Computed values

r²SCAN+rVV10 gives the band of the torsion of OH bonded to Si (one mode per cell) at the reacting site before the step O-Hf(OMe)3* → O-HfH(OMe)2* + H2C=O (earlier: Hf(OMe)4 monomer binds at O-H and loses OMe as MeOH) on α-cristobalite SiO2(101) with 4.9 single silanols per nm² (1.6 nm² cell) (remark: not checked against measurements) a surface-normal component of the infrared intensity per cell of 6.1 km/mol. rev-vdW-DF2 gives the band of the Ti-Cl stretch of Cl bonded to Ti (one mode per cell) at the reacting site after the step TiCl4 → TiCl3* + Cl* on adsorbate-free Rh(111) (cell area 1.0 nm²) (remark: not checked against measurements; the product may have lower forms) a surface-normal component of the infrared intensity per cell of 27 km/mol. PBEsol predicts that the band of the bend of OH bonded to two Hf (the 3rd highest in wavenumber of 3 such; 3 modes per cell) at the reacting site before the step O-H* + MoO2Cl2 → O-MoO2Cl* + HCl on hydroxylated m-HfO2(001) surface at a bridging OH coverage of 7.6 nm⁻² (cell area 1.1 nm²) (remark: not checked against measurements; less sure, as it couples to atoms that were held; rough, from few k-points) has an integrated IR absorption intensity per cell, summed over both in-plane polarisations of 240 km/mol. PBEsol gives the band of the symmetric Mo-C stretch of C bonded to three Mo and O (one mode per cell) at the reacting site after the step Ru(dmbd)(CO)3 → Ru(dmbd)(CO)2* + CO* (dmbd = 2,3-dimethylbutadiene) on adsorbate-free Mo(110) (cell area 1.1 nm²) (remark: not checked against measurements; the product may have lower forms) a surface-normal component of the infrared intensity per cell of 0.1 km/mol. PBEsol predicts that the band of the scissor of NH2 bonded to Si (3 modes per cell) at the reacting site before the step N-H* + SiPh(OMe)3 → N-SiPh(OMe)2* + MeOH on β-Si3N4(0001) with 6.0 NH2 and 6.0 NH per nm² (1.5 nm² cell) (remark: not checked against measurements) has a surface-normal component of the infrared intensity per cell of 88 km/mol. rev-vdW-DF2 gives the band of the O-H stretch of hydrogen-bonded OH bonded to Hf and two La (one mode per cell) at the reacting site after the step O-HfCl3* + H2O → O-HfCl2(OH)* + HCl (earlier: HfCl4 binds at O-H and loses Cl as HCl) on hydroxylated hexagonal La2O3(0001), with 10.0 OH per nm² (1.2 nm² cell) (remark: not checked against measurements; one of several forms of this termination; the product may have lower forms) a surface-normal component of the infrared intensity per cell of 0.3 km/mol. rev-vdW-DF2 gives the band of the C-C stretch of CH3 bonded to C (mixed with the rock of CH3 bonded to C; skeletal bend at C bonded to three C and N; the highest in wavenumber of 4 such; 2 modes per cell) at the reacting site before the step O-SiH2(NHtBu)* + H2O → O-SiH2(OH)* + tBuNH2 (earlier: SiH2(NHtBu)2 binds at O-H and loses NHtBu as tBuNH2) on amorphous InGaZnO4 slab bearing 6.9 OH per square nanometer of surface (cell area 1.2 nm²) (remark: not checked against measurements; one small patch, and a learned potential made the glass) a surface-normal component of the infrared intensity per cell of 17 km/mol. r²SCAN+rVV10 gives the band of the skeletal bend at CH bonded to two C and Ru (mixed with the antisymmetric Ru-C stretch of CH bonded to two C and Ru; 2 modes per cell) at the reacting site after the step O-H* + RuCp2 → O-Ru(C5H5)* + CpH on α-Al2O3(0001) (hydroxylated, bridging OH: 15.3 nm⁻²) (cell area 1.4 nm²) (remark: not checked against measurements; the product may have lower forms) a surface-normal component of the infrared intensity per cell of 7.7 km/mol.